r²SCAN gives Al<sub>4</sub>NiSr [Pmma] a shear modulus of 50 GPa and a Young's modulus of 116 GPa.